Simulation summary

Within r2SCAN, the rhombohedral ScNbFeAl3(11-20) surface in R-3m is found to have a work function of 4.21 eV.

hexagonal Mo2Te3Se in P6_3/mmc was studied in HSE06, where its calculated least direct gap equals 1.27 eV and its calculated band gap with spin-orbit coupling equals 1.16 eV.

YHfN2 in P63/mmc was studied in r2SCAN (remark: the magnetic order is undecided), where its largest atomic moment equals 0.05 μB, its magnetisation equals 0.04 T and its size of the spin polarisation at Fermi level equals 20 %.

triclinic LiAcMo6Se6S2 in P-1 was studied in r2SCAN+rVV10, where its net magnetic moment equals 0.00 μB per atom.

trigonal Li2CoO2 in P-3m1 was studied in r2SCAN+U+rVV10, where its largest atomic moment equals 2.63 μB, its magnetisation equals 0.00 T and its lead of parallel spins over the best other order equals -0.7 meV per magnetic atom.

Within r2SCAN+rVV10, MgIn2Te4 in R-3m is found to have a shear modulus of 14 GPa and a Young's modulus of 36 GPa.

orthorhombic Ti5TaAlSnO in Pmn2_1 was studied in r2SCAN (remark: the magnetic order is undecided), where its largest atomic moment equals 0.13 μB, its magnetisation equals 0.05 T, its size of the spin polarisation at Fermi level equals 9 % and its lead of parallel spins over the best other order equals 1 meV per magnetic atom.

Within r2SCAN+rVV10, Na2MgSnSe4 in I-42m is found to have a formation energy of -1.05 eV per atom.